{"formula": "Y2MgZrSb2", "sg": "P-4m2", "xc": "DFT (r2SCAN)", "computed E_g [eV]": 0.00}
{"formula": "V6GaSi", "sg": "#200", "xc": "DFT (r2SCAN)", "magnetic moment per atom [μ_B/atom]": 0.29}
{"formula": "LaRhSiH", "sg": "#129", "xc": "DFT-PBEsol", "coherence length ξ of the defect-free superconductor [nm]": 1310, "λ⟨ω²⟩ [meV²]": 703, "London penetration depth λ_L in the clean limit [nm]": 70, "logarithmic average phonon frequency ω_log [meV]": 21.6}
{"formula": "Tl2HgBr4", "sg": "P4/mmm", "xc": "r²SCAN, of the electrons alone, at long wavelengths", "refractive index n": 2.322, "optical anisotropy Δn": 0.129}
{"formula": "LiSr2IrH6", "sg": "#225", "xc": "DFT (r2SCAN)", "formation energy per atom [eV per atom]": -0.54}
{"formula": "Li2ZnSi", "sg": "P63/mmc", "xc": "r²SCAN+rVV10", "formation energy per atom [eV per atom]": -0.31}
{"formula": "Ba2AgTeO6", "sg": "#87", "xc": "DFT (r2SCAN)", "formation energy per atom [eV per atom]": -1.88}
{"formula": "CsGeF3", "sg": "#11", "xc": "DFT (r2SCAN)", "ρ_calc [g cm⁻³]": 3.83, "energy relative to competing phases [meV per atom]": 67, "E_coh [eV per atom]": 4.09}
{"formula": "ordered TaPtGa0.5Al0.5", "sg": "#59", "xc": "hybrid DFT (HSE06)", "magnetic moment per atom [μ_B/atom]": 0.00}
{"formula": "Li3AgTe2", "sg": "#115", "case": "element: Ag", "xc": "PBEsol, harmonic", "lowest zone-centre optic phonon frequency in PBEsol (negative values denote imaginary modes) [cm-1]": 49, "highest Γ-point phonon frequency without LO-TO splitting (PBEsol) [cm-1]": 357, "min ω_ph(q) over cell-doubling q (PBEsol, < 0 if imaginary) [cm-1]": 29, "largest imaginary phonon frequency from PBEsol (shown as negative, 0 if none) [cm-1]": 0, "ω_max (PBEsol phonons) [cm-1]": 364, "⟨ω_ph⟩ from PBEsol [cm-1]": 179}
{"formula": "La2NiIrSi2", "sg": "Imm2", "xc": "r²SCAN+rVV10", "magnetic moment per atom [μ_B/atom]": 0.00}
{"formula": "W4Ir", "sg": "#87", "xc": "DFT (r2SCAN)", "magnetic moment per atom [μ_B/atom]": 0.00}